First-principles data

tricarbonyl(2,3-dimethylbutadiene)ruthenium adsorbed on α-cristobalite SiO2(101) with 2.4 OSiMe3 and 2.4 OH per nm², coverage 0.61 × 10¹⁴ cm⁻², molecular state by r2SCAN+rVV10 (remark: distant slab atoms move, so it may depend on the cell's size; one of several forms of this termination) → minimum non-bonding separation of adsorbate Ru from surface H 3.17 angstrom, largest change in Ru–C bond distance upon adsorption 0.013 angstrom